Simulation summary

## orthorhombic GaTaO4 (Cmmm)
SG4 results
lowest optical phonon frequency at Γ (imaginary shown as negative): 97.05 1/cm
direction-averaged optical dielectric constant: 5.122
zero-frequency electronic refractive index (directional average): 2.263

## Rb3Cd2Cl7 (I4/mmm)
optB88-vdW results
stiffness matrix element C33: 45.94 GPa
stiffness matrix element C44: 6.49 GPa
VRH Poisson's ratio: 0.321
longitudinal sound speed in the polycrystalline material: 3.462 km/s
transverse acoustic velocity vT in polycrystalline form: 1.778 km/s
θD from elastic constants: 189.7 K